{"compound": "wurtzite AlN", "space_group": "P63mc", "system": "Cl on N's site, net spin 0 μB at charge 0 and 1 μB at charge -1", "method": "DD-r2SCAN", "remark": "such values missed their lab check", "E(q = 0, Req of q = -1) − E(q = 0, Req of q = 0) [eV]": 0.81, "Huang–Rhys factor S for relaxation in charge state 0 from the geometry of charge state -1": 14, "energy of the effective phonon mode at charge 0, 1D configuration coordinate for the 0/-1 transition [meV]": 48, "E(q = -1, Req of q = 0) − E(q = -1, Req of q = -1) [eV]": 0.74, "Huang–Rhys factor S for relaxation in charge state -1 from the geometry of charge state 0": 13, "energy of the effective phonon mode at charge -1, 1D configuration coordinate for the 0/-1 transition [meV]": 49}
{"compound": "reaction Mo(CH3C(CH2)(CH3)N)((CH3)3CN)(N(CH3)2)2* → Mo((CH3)3CN)(N(CH3)2)2* + CH3C(CH2)(CH3)N* on Si-terminated Mo5Si3(110)", "method": "rev-vdW-DF2", "remark": "this method missed its lab check", "intrinsic activation energy of the surface step, from the adsorbed reactant [eV]": 1.22}